DFT results

ScZr2NiAg2Al3 (Amm2) by r2SCAN → reflectance at 450 nm 49 %, reflectance at 550 nm 50 %, reflectance at 633 nm 53 %, reflectance at 650 nm 54 %